compound  system  theory  remark  integrated spin density summed over all Al sites [electrons]  integrated spin density summed over all Hf sites [electrons]  integrated spin density summed over all O sites [electrons]
corundum (Al$_2$O$_3$)  Hf dopant on an Al site next to an O-site vacancy, net charge -1, spin quantum number 1, approx. C1 local symmetry  PBEsol on HSE06 geometries  the ground state is unsure  0.55  0.91  0.54